First-principles data

Cu4 Ho3 Sn4 (Immm) / DFT-r2SCAN / D(EF) with spin-orbit interaction 0.19 per eV per atom
La2Mg4RuIr (Amm2) / DFT-r2SCAN / D(EF) with spin-orbit interaction 0.74 per eV per atom / cohesive energy with SOC 3.71 eV atom⁻¹
Ta1 W2 (C2/m) / DFT-r2SCAN / D(EF) with spin-orbit interaction 0.41 per eV per atom / cohesive energy with SOC 7.66 eV atom⁻¹
Ba1 In4 Sn2 (Cmmm) / DFT-r2SCAN / D(EF) with spin-orbit interaction 0.45 per eV per atom
Au1 Ge1 La1 Sr1 (F-43m) / DFT-r2SCAN / D(EF) with spin-orbit interaction 0.06 per eV per atom
B2 Fe1 Mo1 W1 (Imm2) / DFT-r2SCAN / D(EF) with spin-orbit interaction 0.39 per eV per atom
Nb1 Pd2 Pt1 (I4/mmm) / DFT-r2SCAN / D(EF) with spin-orbit interaction 0.50 per eV per atom
Au2 Ca1 Si1 (Cmcm) / DFT-r2SCAN / D(EF) with spin-orbit interaction 0.41 per eV per atom
ScTi3Sb2 (I4mm) / DFT-r2SCAN / D(EF) with spin-orbit interaction 0.58 per eV per atom
Al3 Ca3 Cu1 Sn2 (P-62m) / DFT-r2SCAN / D(EF) with spin-orbit interaction 0.25 per eV per atom
Al2 Ir1 Mn4 Ni1 (P-4m2) / DFT-r2SCAN / D(EF) with spin-orbit interaction 0.45 per eV per atom / cohesive energy with SOC 4.31 eV atom⁻¹
I4 Mn1 Na1 (C2/m) / r2SCAN+U+rVV10 / D(EF) with spin-orbit interaction 0.63 per eV per atom
Au12 In3 Mn1 (P4/mmm) / DFT-r2SCAN / D(EF) with spin-orbit interaction 0.31 per eV per atom
Ta3B2P (P63/mmc) / DFT-r2SCAN / D(EF) with spin-orbit interaction 0.18 per eV per atom / cohesive energy with SOC 7.24 eV atom⁻¹
Au1 Ge1 V6 (Pm-3) / DFT-r2SCAN / D(EF) with spin-orbit interaction 1.11 per eV per atom
Ga9 Mg2 Sn1 (P4/mmm) / DFT-r2SCAN / D(EF) with spin-orbit interaction 0.35 per eV per atom